First-principles data

1. SiC [P6₃mc], Si_C at a triple Shockley stacking fault (3SSF) of type (5,3) on (0001), 4H phase, Zhdanov symbol read toward the Si-terminated face, defect charge 0, with respect to its quasi-cubic bulk site: r²SCAN (VASP) (remark: not checked against measurements) site energy (0.9 Å from the fault's middle towards the cation face, in cubic stacking) 0.006 eV, site energy (1.6 Å from the fault's middle towards the anion face, in cubic stacking) 0.034 eV, site energy (3.5 Å from the fault's middle towards the cation face, in hexagonal stacking) 0.034 eV, site energy (4.1 Å from the fault's middle towards the anion face, in cubic stacking) 0.031 eV, site energy (14.2 Å from the fault's middle towards the anion face, in hexagonal stacking) 0.043 eV
2. gaseous AlCl(NHMe)⁻, anion of: chloro(methylamido)aluminium: ωB97M-V//ωB97X-D3(BJ) ground-state spin multiplicity 1